Simulation summary

r²SCAN+rVV10 predicts that HgSn10As30 (R-3m) has a volume per atom of 25 Å³ per atom. r²SCAN+rVV10 predicts that Cs6RbSiAs7S15 (P-1) has a volume per atom of 31 Å³ per atom.